Calculated properties

Negative charge carriers (e⁻) in LaO19Ta7 (P-6c2, hexagonal) was studied in r²SCAN + SOC, where its thermopower at 300 K for a doping level of 1e+18 cm⁻³ equals -597 uV/K, its thermopower at 300 K for a doping level of 1e+19 cm⁻³ equals -400 uV/K, its thermopower at 300 K for a doping level of 1e+20 cm⁻³ equals -211 uV/K and its thermopower at 300 K for a doping level of 1e+21 cm⁻³ equals -53 uV/K.
Within r²SCAN + SOC, electrons in K2B6H6 (Fm-3m) is found to have a thermopower at 300 K for a doping level of 1e+18 cm⁻³ of -600 uV/K, a thermopower at 300 K for a doping level of 1e+19 cm⁻³ of -403 uV/K, a thermopower at 300 K for a doping level of 1e+20 cm⁻³ of -214 uV/K and a thermopower at 300 K for a doping level of 1e+21 cm⁻³ of -87 uV/K.
Within r²SCAN + SOC, negative charge carriers (e⁻) in CuGeS7Y3 (P6_3, hexagonal) is found to have a thermopower at 300 K for a doping level of 1e+18 cm⁻³ of -534 uV/K, a thermopower at 300 K for a doping level of 1e+19 cm⁻³ of -339 uV/K, a thermopower at 300 K for a doping level of 1e+20 cm⁻³ of -169 uV/K and a thermopower at 300 K for a doping level of 1e+21 cm⁻³ of -74 uV/K.
Positive charge carriers (holes) in HgK2O2 (I4/mmm, tetragonal) was studied in HSE06 + SOC, where its thermopower at 300 K for a doping level of 1e+18 cm⁻³ equals 684 uV/K, its thermopower at 300 K for a doping level of 1e+19 cm⁻³ equals 486 uV/K, its thermopower at 300 K for a doping level of 1e+20 cm⁻³ equals 291 uV/K and its thermopower at 300 K for a doping level of 1e+21 cm⁻³ equals 128 uV/K.